Computed values

According to DFT-PBEsol, beta-RbCrCl3 in C2/m has a maximum site-projected spin moment of 3.389 μB. At the N12 level, Ge6SiC in P3m1 (ε_biax = -1.2% in the (0001) plane) shows a volume of 19.1 Å^3/atom. At the DFT-r2SCAN level, RuBa2LiO6 in I4/mmm (in the LiSr2RuO6 lattice) shows a Debye characteristic temperature from elastic data of 468.6 K. At the DFT-r2SCAN level, ordered In0.5Ga0.5P0.5Sb0.5 in P-4m2 shows an E_f of -0.25 eV per atom.